Computed values

Within PBE, half-Heusler TiFeSb is found to have a density of 7.06 g/cm³, an energy above competing phases of -16 meV/atom, a cohesive energy of 4.66 eV/atom and a states at Fermi level of 0.83 per eV per atom.
Within isotropic Eliashberg theory in PBEsol, Zr2Cu (#140) is found to have a superconducting temperature by isotropic Eliashberg theory of 15.1 K. Experiment gives Zr2Cu (I4/mmm) a superconducting temperature of 1 K.
Within r2SCAN, for the best-conducting or the mean polarisation, Ni2SbTe2 (#194) (remark: above a zero of ε1 at 0.94 eV that is too damped to count) is found to have an energy of the lowest plasmon for the best-conducting or the mean polarisation of 17.91 eV.
CaAgBr3 (R3c) was studied in at 0 K, r2SCAN+rVV10, where its largest clamped Pockels coefficient r equals 1.92 pm/V, its largest clamped n³r equals 13.5 pm/V and its clamped n³r over the permittivity along the field in the best direction equals 1.61 pm/V.
Pd2Cu2Zn3Sn (#166) (wavelength: 800, thickness: 10) was studied in PBEsol, from the optical spectrum, where its plasma energy of the free electrons equals 8.07 eV.
Bi2TeCl (#166) (temperature: 300) was studied in a constant relaxation time in r2SCAN with spin-orbit coupling, where its Seebeck coefficient without doping at 300 K equals -64 μV/K.
Within isotropic Eliashberg theory in PBEsol, Pd5GaBi (#123) is found to have a superconducting temperature by isotropic Eliashberg theory of 0.0 K.
cesium hexabromobismuthate(III) (#84) was studied in r2SCAN+rVV10, where its net magnetic moment equals 0.00 μB/atom.
LaGaGeI (#164) was studied in r2SCAN+D4, where its formation energy equals -0.96 eV/atom.
YIrC2 (#38) was studied in phonons alone in PBEsol, at 300 K, where its mean free path of electrons at 300 K equals 7.0 nm.
cesium aluminum molybdate (#164) was studied in HSE06, where its static dielectric constant equals 6.6.
Within r2SCAN, TiCu4Ag (#216) is found to have a formation energy of -0.03 eV/atom.
Mg2Al (#189) was studied in PBE, where its formation energy equals 0.00 eV/atom.
Pt3CdIn5 (#156) was studied in r2SCAN, for the best-conducting or the mean polarisation (remark: above a zero of ε1 at 2.78 eV that is too damped to count), where its energy of the lowest plasmon for the best-conducting or the mean polarisation equals 12.49 eV.
molybdenum mononitride (#194) was studied in r2SCAN, where its phonon-limited resistivity at 300 K along the best direction in r2SCAN equals 14.04 μΩ cm.
Within HSE06, TiOF2 (P4/mmm) is found to have a calculated least direct gap of 3.79 eV.